Calculated properties

gaseous HfCp(NMe2)2, name: (cyclopentadienyl)bis(dimethylamido)hafnium; G0W0@ωB97X-D3(BJ)//ωB97X-D3(BJ) (remark: not checked against measurements); binding energy of occupied level 1 (counted from the highest, with levels of like energy grouped) 5.4 eV; binding energy of occupied level 2 (counted from the highest, with levels of like energy grouped) 7.9 eV; binding energy of occupied level 3 (counted from the highest, with levels of like energy grouped) 8.2 eV; binding energy of occupied level 4 (counted from the highest, with levels of like energy grouped) 8.9 eV; binding energy of occupied level 5 (counted from the highest, with levels of like energy grouped) 9.1 eV; binding energy of occupied level 6 (counted from the highest, with levels of like energy grouped) 11.0 eV
gaseous C6F6, name: hexafluorobenzene; G0W0@ωB97X-D3(BJ)//ωB97X-D3(BJ); binding energy of occupied level 1 (counted from the highest, with levels of like energy grouped) 10.1 eV; binding energy of occupied level 2 (counted from the highest, with levels of like energy grouped) 13.2 eV; binding energy of occupied level 3 (counted from the highest, with levels of like energy grouped) 14.3 eV; binding energy of occupied level 4 (counted from the highest, with levels of like energy grouped) 15.2 eV; binding energy of occupied level 5 (counted from the highest, with levels of like energy grouped) 16.4 eV; binding energy of occupied level 6 (counted from the highest, with levels of like energy grouped) 17.0 eV
gaseous Fe(CO)3, name: tricarbonyliron; G0W0@ωB97X-D3(BJ)//ωB97X-D3(BJ) (remark: not checked against measurements); binding energy of occupied level 1 (counted from the highest, with levels of like energy grouped) 7.2 eV; binding energy of occupied level 2 (counted from the highest, with levels of like energy grouped) 7.4 eV; binding energy of occupied level 3 (counted from the highest, with levels of like energy grouped) 7.7 eV; binding energy of occupied level 4 (counted from the highest, with levels of like energy grouped) 8.5 eV; binding energy of occupied level 5 (counted from the highest, with levels of like energy grouped) 8.8 eV; binding energy of occupied level 6 (counted from the highest, with levels of like energy grouped) 8.8 eV
gaseous IrCp(CO)(thf), name: carbonyl(cyclopentadienyl)(tetrahydrofuran)iridium; G0W0@ωB97X-D3(BJ)//ωB97X-D3(BJ) (remark: not checked against measurements); binding energy of occupied level 1 (counted from the highest, with levels of like energy grouped) 6.0 eV; binding energy of occupied level 2 (counted from the highest, with levels of like energy grouped) 7.1 eV; binding energy of occupied level 3 (counted from the highest, with levels of like energy grouped) 8.0 eV; binding energy of occupied level 4 (counted from the highest, with levels of like energy grouped) 8.4 eV; binding energy of occupied level 5 (counted from the highest, with levels of like energy grouped) 9.4 eV; binding energy of occupied level 6 (counted from the highest, with levels of like energy grouped) 9.8 eV
gaseous dmap, name: 1-dimethylamino-2-propoxyl radical; G0W0@ωB97X-D3(BJ)//ωB97X-D3(BJ) (remark: not checked against measurements); binding energy of occupied level 1 (counted from the highest, with levels of like energy grouped) 8.5 eV; binding energy of occupied level 2 (counted from the highest, with levels of like energy grouped) 8.6 eV; binding energy of occupied level 3 (counted from the highest, with levels of like energy grouped) 9.6 eV; binding energy of occupied level 4 (counted from the highest, with levels of like energy grouped) 10.1 eV; binding energy of occupied level 5 (counted from the highest, with levels of like energy grouped) 11.3 eV; binding energy of occupied level 6 (counted from the highest, with levels of like energy grouped) 12.8 eV
gaseous Cr(CO)4(NH3), name: amminetetracarbonylchromium; G0W0@ωB97X-D3(BJ)//ωB97X-D3(BJ) (remark: not checked against measurements); binding energy of occupied level 1 (counted from the highest, with levels of like energy grouped) 7.2 eV; binding energy of occupied level 2 (counted from the highest, with levels of like energy grouped) 7.4 eV; binding energy of occupied level 3 (counted from the highest, with levels of like energy grouped) 13.3 eV; binding energy of occupied level 4 (counted from the highest, with levels of like energy grouped) 13.4 eV; binding energy of occupied level 5 (counted from the highest, with levels of like energy grouped) 13.6 eV; binding energy of occupied level 6 (counted from the highest, with levels of like energy grouped) 14.4 eV
gaseous SnMe2(vinyl), name: dimethyl(vinyl)tin; G0W0@ωB97X-D3(BJ)//ωB97X-D3(BJ) (remark: not checked against measurements); binding energy of occupied level 1 (counted from the highest, with levels of like energy grouped) 7.4 eV; binding energy of occupied level 2 (counted from the highest, with levels of like energy grouped) 9.9 eV; binding energy of occupied level 3 (counted from the highest, with levels of like energy grouped) 10.2 eV; binding energy of occupied level 4 (counted from the highest, with levels of like energy grouped) 10.5 eV; binding energy of occupied level 5 (counted from the highest, with levels of like energy grouped) 13.5 eV; binding energy of occupied level 6 (counted from the highest, with levels of like energy grouped) 13.9 eV
gaseous TiCl4(NMe3), name: tetrachloro(trimethylamine)titanium; G0W0@ωB97X-D3(BJ)//ωB97X-D3(BJ) (remark: not checked against measurements); binding energy of occupied level 1 (counted from the highest, with levels of like energy grouped) 10.7 eV; binding energy of occupied level 2 (counted from the highest, with levels of like energy grouped) 10.7 eV; binding energy of occupied level 3 (counted from the highest, with levels of like energy grouped) 11.4 eV; binding energy of occupied level 4 (counted from the highest, with levels of like energy grouped) 11.9 eV; binding energy of occupied level 5 (counted from the highest, with levels of like energy grouped) 12.1 eV; binding energy of occupied level 6 (counted from the highest, with levels of like energy grouped) 12.5 eV
gaseous ZnH(NiPr2), name: (diisopropylamido)hydridozinc; G0W0@ωB97X-D3(BJ)//ωB97X-D3(BJ); binding energy of occupied level 1 (counted from the highest, with levels of like energy grouped) 7.7 eV
gaseous Htriaz, name: 1,3-diisopropyltriazene; G0W0@ωB97X-D3(BJ)//ωB97X-D3(BJ); binding energy of occupied level 1 (counted from the highest, with levels of like energy grouped) 8.9 eV; binding energy of occupied level 2 (counted from the highest, with levels of like energy grouped) 11.7 eV; binding energy of occupied level 3 (counted from the highest, with levels of like energy grouped) 12.0 eV; binding energy of occupied level 4 (counted from the highest, with levels of like energy grouped) 12.5 eV; binding energy of occupied level 5 (counted from the highest, with levels of like energy grouped) 12.9 eV; binding energy of occupied level 6 (counted from the highest, with levels of like energy grouped) 13.5 eV
gaseous CoH(iPr-amd), name: (N,N'-diisopropylacetamidinato)hydridocobalt; G0W0@ωB97X-D3(BJ)//ωB97X-D3(BJ) (remark: not checked against measurements); binding energy of occupied level 1 (counted from the highest, with levels of like energy grouped) 7.8 eV; binding energy of occupied level 2 (counted from the highest, with levels of like energy grouped) 8.9 eV; binding energy of occupied level 3 (counted from the highest, with levels of like energy grouped) 9.0 eV; binding energy of occupied level 4 (counted from the highest, with levels of like energy grouped) 9.3 eV; binding energy of occupied level 5 (counted from the highest, with levels of like energy grouped) 9.5 eV; binding energy of occupied level 6 (counted from the highest, with levels of like energy grouped) 10.1 eV
gaseous CF2Br2, name: dibromodifluoromethane; G0W0@ωB97X-D3(BJ)//ωB97X-D3(BJ); binding energy of occupied level 1 (counted from the highest, with levels of like energy grouped) 11.1 eV; binding energy of occupied level 2 (counted from the highest, with levels of like energy grouped) 11.5 eV; binding energy of occupied level 3 (counted from the highest, with levels of like energy grouped) 12.0 eV; binding energy of occupied level 4 (counted from the highest, with levels of like energy grouped) 12.3 eV; binding energy of occupied level 5 (counted from the highest, with levels of like energy grouped) 13.2 eV; binding energy of occupied level 6 (counted from the highest, with levels of like energy grouped) 15.6 eV
gaseous ZrH(NHMe)3, name: hydridotris(methylamido)zirconium; G0W0@ωB97X-D3(BJ)//ωB97X-D3(BJ) (remark: not checked against measurements); binding energy of occupied level 1 (counted from the highest, with levels of like energy grouped) 8.8 eV; binding energy of occupied level 2 (counted from the highest, with levels of like energy grouped) 9.0 eV; binding energy of occupied level 3 (counted from the highest, with levels of like energy grouped) 9.4 eV; binding energy of occupied level 4 (counted from the highest, with levels of like energy grouped) 11.6 eV; binding energy of occupied level 5 (counted from the highest, with levels of like energy grouped) 14.0 eV; binding energy of occupied level 6 (counted from the highest, with levels of like energy grouped) 14.3 eV
gaseous Zr(NEt2), name: (diethylamido)zirconium; G0W0@ωB97X-D3(BJ)//ωB97X-D3(BJ) (remark: not checked against measurements; a ground state's spin is unsure); binding energy of occupied level 1 (counted from the highest, with levels of like energy grouped) 5.6 eV; binding energy of occupied level 2 (counted from the highest, with levels of like energy grouped) 6.1 eV; binding energy of occupied level 3 (counted from the highest, with levels of like energy grouped) 6.5 eV; binding energy of occupied level 4 (counted from the highest, with levels of like energy grouped) 8.9 eV; binding energy of occupied level 5 (counted from the highest, with levels of like energy grouped) 11.1 eV; binding energy of occupied level 6 (counted from the highest, with levels of like energy grouped) 12.6 eV
gaseous BMe2(AsH3), name: (arsine)dimethylboron; G0W0@ωB97X-D3(BJ)//ωB97X-D3(BJ) (remark: not checked against measurements); binding energy of occupied level 1 (counted from the highest, with levels of like energy grouped) 6.0 eV; binding energy of occupied level 2 (counted from the highest, with levels of like energy grouped) 10.8 eV; binding energy of occupied level 3 (counted from the highest, with levels of like energy grouped) 11.0 eV; binding energy of occupied level 4 (counted from the highest, with levels of like energy grouped) 11.1 eV; binding energy of occupied level 5 (counted from the highest, with levels of like energy grouped) 13.1 eV; binding energy of occupied level 6 (counted from the highest, with levels of like energy grouped) 13.1 eV
gaseous Ir(thd)(CO)2, name: dicarbonyl(2,2,6,6-tetramethyl-3,5-heptanedionato)iridium; G0W0@ωB97X-D3(BJ)//ωB97X-D3(BJ) (remark: not checked against measurements); binding energy of occupied level 1 (counted from the highest, with levels of like energy grouped) 8.1 eV; binding energy of occupied level 2 (counted from the highest, with levels of like energy grouped) 8.5 eV; binding energy of occupied level 3 (counted from the highest, with levels of like energy grouped) 8.9 eV; binding energy of occupied level 4 (counted from the highest, with levels of like energy grouped) 9.6 eV; binding energy of occupied level 5 (counted from the highest, with levels of like energy grouped) 9.6 eV; binding energy of occupied level 6 (counted from the highest, with levels of like energy grouped) 10.1 eV